Compound; Symmetry; Case; Theory; Remark; Result
BaSrBiF2; I4mm; (100) surface, 8.2 Å film; DFT (r2SCAN); -; work function φ 2.75 eV
(110)-oriented Fe₅TaTi₄ surface; P4/mmm, no. 123; 6.2 Å thick; DFT-PBEsol; -; "density of states N(E) averaged over approximately EF ± 0.2 eV 0.997 states/eV per atom; spin polarization near the Fermi level -31.90 %; maximum local spin moment 1.019 μ_B"
CsRb4I5; R-3m; Sr substituting for Rb (site 2 of 2), 1 in 12; hybrid DFT (HSE06); -; "computed maximum bandgap in the neighbourhood of the Fermi energy 4.486 eV; computed ε(lowest unoccupied) − ε(highest occupied) 0.000 eV"
MoZn₄Zr; F4̄3m, no. 216; neutral Zn-site vacancy, 24-atom supercell, referenced to the pure elements; hybrid DFT (HSE06); doubtful: it includes the strain energy of another functional's geometry; E_form 2.00 eV